formula  space group  theory  result
RaMg2RuH8  P4_2/mmc  DFT (r2SCAN)  mean Bader effective charge Q_B of Ra 1.52 e; mean Bader effective charge Q_B of Mg 1.67 e; mean Bader effective charge Q_B of Ru -0.13 e; mean Bader effective charge Q_B of H -0.59 e
K3AsSe3  P2_13  r2SCAN+rVV10  mean Bader effective charge Q_B of K 0.80 e; mean Bader effective charge Q_B of As 0.46 e; mean Bader effective charge Q_B of Se -0.95 e
Ca3Pt3Al8  C2/m  DFT (r2SCAN)  mean Bader effective charge Q_B of Ca 1.33 e; mean Bader effective charge Q_B of Pt -3.53 e; mean Bader effective charge Q_B of Al 0.83 e
Ba3Au4Ge4  Immm  DFT (r2SCAN)  mean Bader effective charge Q_B of Ba 1.32 e; mean Bader effective charge Q_B of Au -0.79 e; mean Bader effective charge Q_B of Ge -0.21 e
ThCu2In  P6_3/mmc  DFT (r2SCAN)  mean Bader effective charge Q_B of Th 1.61 e; mean Bader effective charge Q_B of Cu -0.66 e; mean Bader effective charge Q_B of In -0.29 e
Rb2Zn(SeO3)2  R-3m  DFT (r2SCAN)  mean Bader effective charge Q_B of Rb 0.87 e; mean Bader effective charge Q_B of Zn 1.40 e; mean Bader effective charge Q_B of Se 1.97 e; mean Bader effective charge Q_B of O -1.18 e
Hf4PdGa  P4/mcc  DFT (r2SCAN)  mean Bader effective charge Q_B of Hf 0.80 e; mean Bader effective charge Q_B of Pd -1.64 e; mean Bader effective charge Q_B of Ga -1.58 e
Ni2GaO4  Fd-3m  r2SCAN+U  mean Bader effective charge Q_B of Ni 1.40 e; mean Bader effective charge Q_B of Ga 1.91 e; mean Bader effective charge Q_B of O -1.18 e
LaZnGa3  I4mm  DFT (r2SCAN)  mean Bader effective charge Q_B of La 1.47 e; mean Bader effective charge Q_B of Zn -0.34 e; mean Bader effective charge Q_B of Ga -0.38 e
FrNaCdSe2  I-4m2  r2SCAN+rVV10  mean Bader effective charge Q_B of Fr 0.80 e; mean Bader effective charge Q_B of Na 0.81 e; mean Bader effective charge Q_B of Cd 0.65 e; mean Bader effective charge Q_B of Se -1.13 e
Rb2AgPSe4  P-1  r2SCAN+rVV10  mean Bader effective charge Q_B of Rb 0.81 e; mean Bader effective charge Q_B of Ag 0.29 e; mean Bader effective charge Q_B of P 0.54 e; mean Bader effective charge Q_B of Se -0.62 e
MnPd2Zn  I4/mmm  DFT (r2SCAN)  mean Bader effective charge Q_B of Mn 0.88 e; mean Bader effective charge Q_B of Pd -0.62 e; mean Bader effective charge Q_B of Zn 0.36 e
Mg3Ag7Ga2  I4/mmm  DFT (r2SCAN)  mean Bader effective charge Q_B of Mg 1.59 e; mean Bader effective charge Q_B of Ag -0.64 e; mean Bader effective charge Q_B of Ga -0.14 e
Zr5Pb3Sb  P6_3/mcm  DFT (r2SCAN)  mean Bader effective charge Q_B of Zr 1.11 e; mean Bader effective charge Q_B of Pb -1.47 e; mean Bader effective charge Q_B of Sb -1.15 e
Rb2CuF4  Cmce  r2SCAN+U  mean Bader effective charge Q_B of Rb 0.90 e; mean Bader effective charge Q_B of Cu 1.40 e; mean Bader effective charge Q_B of F -0.80 e
Pd2MnGa  I4/mmm  DFT (r2SCAN)  mean Bader effective charge Q_B of Pd -0.68 e; mean Bader effective charge Q_B of Mn 0.90 e; mean Bader effective charge Q_B of Ga 0.45 e